Formula, Symmetry, System, Method, Remark, Result
L12 CoPt₃, -, "rhodium substituting for cobalt (Rh_Co), site fraction 1/8", hybrid DFT (HSE06), doubtful, cell spin magnetic moment 25.8 μB
intermetallic Ti₃Co₅, Cmmm, "tungsten substituting for titanium (W_Ti) (10-fold site), site fraction 1/12", PET-OMat-S (machine-learned potential), -, substitutional energy 1.02 eV
SrScAgTe₂Se, Cmc2₁, -, DFT (r2SCAN), -, enthalpy of formation -1.38 eV/atom
plutonium oxybromide, P4/nmm, "(100)-oriented surface, slab thickness = 10.1 Å", DFT (r2SCAN), -, electron affinity (EA) 2.79 eV